Simulation summary

r2SCAN gives orthorhombic Ba₂LaCu₄O₈ [Cmmm] a La quadrupolar coupling constant CQ (absolute value) of 59.7 MHz and a highest La NQR frequency of 12.8 MHz.
r2SCAN predicts that trigonal ordered ZrCu₂Ga₀.₅Al₀.₅ [P3̄m1] has a Ga quadrupolar coupling constant CQ (absolute value) of 27.0 MHz, a highest Ga NQR frequency of 13.5 MHz, a zz component of the Al electric-field-gradient tensor in its principal axis system of 2.66 ×10²¹ V/m², an asymmetry parameter η of the Al EFG tensor of 0.00, an Al quadrupolar coupling constant CQ (absolute value) of 9.44 MHz and a highest Al NQR frequency of 2.83 MHz.
r2SCAN predicts that tetragonal LaNiRhSbAs [P4/nmm] has a Sb quadrupolar coupling constant CQ (absolute value) of 4.99 MHz, a highest Sb NQR frequency of 1.50 MHz, a zz component of the As electric-field-gradient tensor in its principal axis system of -8.87 ×10²¹ V/m², an asymmetry parameter η of the As EFG tensor of 0.00, an As quadrupolar coupling constant CQ (absolute value) of 66.7 MHz and a highest As NQR frequency of 33.4 MHz.
r2SCAN gives orthorhombic Ti₃Pd₂Cu [Cmmm] a Cu quadrupolar coupling constant CQ (absolute value) of 10.9 MHz and a highest Cu NQR frequency of 5.64 MHz.
r2SCAN gives rhombohedral MgAu₁₂Al₆ [R3̄] an Al quadrupolar coupling constant CQ (absolute value) of 8.56 MHz and a highest Al NQR frequency of 2.27 MHz.
r2SCAN gives tetragonal TiVC [I4̄2d] a V quadrupolar coupling constant CQ (absolute value) of 10.5 MHz, a highest V NQR frequency of 2.10 MHz, a zz component of the C electric-field-gradient tensor in its principal axis system of 0.36 ×10²¹ V/m² and an asymmetry parameter η of the C EFG tensor of 0.35.
r2SCAN gives orthorhombic BaCa₂Au [Immm] a Ca quadrupolar coupling constant CQ (absolute value) of 2.00 MHz and a highest Ca NQR frequency of 0.426 MHz.
r2SCAN predicts that monoclinic ScHf₂NbC₄ [P2/m] has a Nb quadrupolar coupling constant CQ (absolute value) of 26.2 MHz and a highest Nb NQR frequency of 4.21 MHz.
r2SCAN gives orthorhombic Na₂ZnSi₂O₆ [Fdd2] a Zn quadrupolar coupling constant CQ (absolute value) of 7.72 MHz, a highest Zn NQR frequency of 2.20 MHz, a zz component of the Si electric-field-gradient tensor in its principal axis system of -3.43 ×10²¹ V/m² and an asymmetry parameter η of the Si EFG tensor of 0.74.
r2SCAN+U gives monoclinic CaCoTeO₆ [C2] a Co quadrupolar coupling constant CQ (absolute value) of 171 MHz, a highest Co NQR frequency of 36.6 MHz, a zz component of the Te electric-field-gradient tensor in its principal axis system of 7.19 ×10²¹ V/m² and an asymmetry parameter η of the Te EFG tensor of 0.17.
r2SCAN gives cubic Mg₄Pt₇Ga₆ [Im3̄m] a Ga quadrupolar coupling constant CQ (absolute value) of 18.9 MHz and a highest Ga NQR frequency of 9.43 MHz.
r2SCAN gives Hf3Ni2RhAl3 [P-62m] an Al quadrupolar coupling constant CQ (absolute value) of 1.14 MHz and a highest Al NQR frequency of 0.333 MHz.